DFT results

A Na atom occupying an Al lattice site in sapphire (Al2O3) (charge 0, spin 1, about C1 symmetry) was studied in r²SCAN on HSE06 geometries, where its total aluminum spin population equals -0.03 electrons, its total sodium spin population equals 0.02 electrons and its total oxygen spin population equals 2.00 electrons.
Within DD-PBE0 on HSE06 geometries, a complex of a Zn atom occupying an Al lattice site and a Zn atom occupying an Al lattice site in wurtzite AlN [#186] (charge 0, spin 1, about Cs symmetry) (remark: sensitive to the k-mesh) is found to have a total aluminum spin population of 0.01 electrons, a total nitrogen spin population of 1.89 electrons and a total zinc spin population of 0.10 electrons.